Calculated properties

NbAs2 in C2/m, +3% (100) biaxial strain; N12; E_strain: 24.21 meV/atom; direction-averaged in-plane stress σ_ip (positive for tension): 7.434 GPa
Zn3S2Te in I-4m2; GGA-PBEsol (remark: without LO-TO splitting); maximum zone-center phonon frequency (no LO-TO splitting): 303 cm⁻¹
Ta9Sn2Pb in C2/m, -3.6% equibiaxial strain in (100), other strain components zero; HSE03+SOC; computed VBM–CBM gap: 0.00 eV
Sc3SnC in Pm-3m; optB88-vdW; ΔH_f: -0.86 eV per atom
D019 MoCo3; GGA-PBEsol; DOS within ~0.4 eV of E_F: 0.907 states/eV per atom; spin polarization P close to the Fermi level: -1.27 %; maximum site-projected spin moment: 0.315 μB
AuNCO in Cmcm; TPSSh; computed VBM–CBM gap: 1.83 eV
Sr3Al2As3P in C2, uniaxially strained by +1.2% along [100]; HSE; computed direct band gap: 1.844 eV; E_strain: 0.908 meV/atom; stress along the uniaxial loading direction (positive for tension): 0.912 GPa
BaMgO2 in P3121; HSE; average volume per atom: 16.9 Å³ per atom
ordered Cd0.25Hg0.25Zn0.5S in P3m1; DFT-LDA (remark: doubtful: it includes the strain energy of another functional's geometry); ΔH_f: -0.63 eV per atom
ordered In0.6Ga0.2Al0.2As in R3m; HSE; computed VBM–CBM gap: 0.66 eV
Mg2Zn3CdSe4Te2 in Cm; GGA-PBEsol; ΔH_f: -0.66 eV per atom
AgAu3Al4 in I4mm; PET-OMAD-S (machine-learned potential); largest normal-mode wavenumber at the simulation cell's Brillouin-zone center: 332.7 cm⁻¹